Simulation summary

Task: estimate the LAK result for ReCoB in Pnma, #62 (remark: not checked against measurements; the lattice has imaginary phonons at 295 K in one or more functionals).
Answer: Fermi surface area summed over both spins 22.2 Å⁻², mean Fermi velocity 2.47 ×10⁵ m/s and density of states at the Fermi level 0.595 states/(eV atom)